With PET-OMat-S (machine-learned potential), we obtain for Ni5Hg4Ga (P4/m) a lowest zone-centre optic mode frequency (negative when imaginary) of 44.82 cm⁻¹.